Simulation summary

pyrochlore Ho2Ti2O7 was studied in r2SCAN meta-GGA (remark: 4f levels left out), where its calculated Eg^dir equals 3.28 eV.